formula	space group	method	bulk modulus [GPa]
EuPd2	Fd-3m	DFT-r2SCAN	103
Fe2 P2 Sr1	I4/mmm	DFT-r2SCAN	62
Ba2 O9 Ti3 V2	P4/mmm	DFT-PBE	177
Mg2 N5 Ti3	I4₁/a	DFT-r2SCAN	235